DFT results

B<sub>3</sub>N<sub>2</sub>As(100) slab (I-4m2, tetragonal), 4.2 Å film / HSE06 (remark: doubtful: the run may have ended in a false, metastable or unconverged electronic or spin state) / calculated E<sub>g</sub>: 0.00 eV